DFT results

Compound, Space group, Case, Functional, Remark, Minimum Pt–O interatomic distance in charge state -4 [Å], "Pt off-site displacement, q = -4 [Å]"
ZrSiO4, I41/amd, Pt on Zr's site, DD-RSH-CAM, this charge state isn't settled, 2.09, 0.71